Sr7LaMn8Se8O48 [P1] was studied in r2SCAN+U, where its G equals 58 GPa and its Young's modulus E equals 150 GPa.
Within r2SCAN+rVV10, gadolinium scandium aluminum garnet (Al3Sc2Gd3O12) is found to have a G of 91 GPa and a Young's modulus E of 232 GPa.